Computed values

crystal; symmetry; theory; remark; result; experiment
Zn2SeS; R3m; HSE; -; calculated smallest direct band-gap energy Eg,dir 2.62 eV; -
PtVO4; I41md; r2SCAN+U; -; calculated smallest direct band-gap energy Eg,dir 1.10 eV; -
AsRhSb; P2₁/c; HSE; -; calculated smallest direct band-gap energy Eg,dir 0.74 eV; band gap 0.4 eV (ceramic, 300 to 500 K, approximate thermal gap, sintered sample, resistivity vs temperature)
BiSeCl (bismuth selenochloride); Pnma; HSE; -; calculated smallest direct band-gap energy Eg,dir 2.54 eV; -
BaCuTe₃Y; Cmcm; HSE; -; "calculated smallest direct band-gap energy Eg,dir 1.52 eV; calculated electronic band gap Eg with SOC included 0.91 eV"; -
As₄CdSi₂Zn; I4̄; HSE; -; calculated smallest direct band-gap energy Eg,dir 1.76 eV; -
α-PbO2-type magnesium hydride; -; HSE; -; calculated smallest direct band-gap energy Eg,dir 4.88 eV; -
Al₂PSb; I4̄2d; HSE; -; "calculated smallest direct band-gap energy Eg,dir 1.80 eV; calculated electronic band gap Eg with SOC included 1.71 eV; D_calc 3.50 g/cm³; signed distance to the hull of all other phases (positive above) 39 meV/atom"; -
AsCuGa₂Se₂; I4̄m2; HSE; -; "calculated smallest direct band-gap energy Eg,dir 0.87 eV; D_calc 5.38 g/cm³; signed distance to the hull of all other phases (positive above) 14 meV/atom"; -
Ag2HfTe3; C2/m; HSE; -; "calculated smallest direct band-gap energy Eg,dir 1.22 eV; calculated electronic band gap Eg with SOC included 0.97 eV"; -
O₄SnZr; P2/c; HSE; -; calculated smallest direct band-gap energy Eg,dir 5.46 eV; -
HfLa₂O₅; Pnma; HSE; -; "calculated smallest direct band-gap energy Eg,dir 5.63 eV; D_calc 6.82 g/cm³; signed distance to the hull of all other phases (positive above) 25 meV/atom"; -
Ho2O2(CN2); P-3m1; HSE; 4f levels left out; calculated smallest direct band-gap energy Eg,dir 5.23 eV; -
orthorhombic scandium tungstate; -; HSE; -; "calculated smallest direct band-gap energy Eg,dir 5.87 eV; calculated electronic band gap Eg with SOC included 5.76 eV"; -
zinc-blende GeSi; -; HSE; -; calculated smallest direct band-gap energy Eg,dir 2.55 eV; -
GdTiTaO₆ (gadolinium titanium tantalate); P312; HSE; -; "calculated smallest direct band-gap energy Eg,dir 5.11 eV; calculated electronic band gap Eg with SOC included 5.08 eV"; -
F₆LiRu; R3̄; HSE; -; "calculated smallest direct band-gap energy Eg,dir 3.71 eV; calculated electronic band gap Eg with SOC included 3.59 eV"; -
AgInMg₂Te₄; I4̄2m; HSE; -; "calculated smallest direct band-gap energy Eg,dir 2.03 eV; D_calc 4.77 g/cm³; signed distance to the hull of all other phases (positive above) 5 meV/atom"; -
HfO₄Rb₄; P1̄; HSE; -; "calculated smallest direct band-gap energy Eg,dir 4.17 eV; calculated electronic band gap Eg with SOC included 4.09 eV"; -
NaTlO2; R-3m; HSE; -; calculated smallest direct band-gap energy Eg,dir 1.95 eV; -
CuTbTe₂; P3m1; r2SCANh; 4f levels left out; "calculated smallest direct band-gap energy Eg,dir 2.13 eV; calculated electronic band gap Eg with SOC included 1.02 eV"; -
HgSSeZn; R3m; HSE; -; "calculated smallest direct band-gap energy Eg,dir 1.17 eV; D_calc 6.39 g/cm³; signed distance to the hull of all other phases (positive above) 69 meV/atom"; -
zinc-blende CdS; F-43m; HSE; -; "calculated smallest direct band-gap energy Eg,dir 2.10 eV; calculated electronic band gap Eg with SOC included 2.07 eV; D_calc 4.70 g/cm³; signed distance to the hull of all other phases (positive above) -429 meV/atom"; band gap 2.4 eV (sphalerite), density 4.82 g/cm³ (cubic)
In₂O₅Pb; Pnma; HSE; -; "calculated smallest direct band-gap energy Eg,dir 1.42 eV; calculated electronic band gap Eg with SOC included 1.43 eV"; -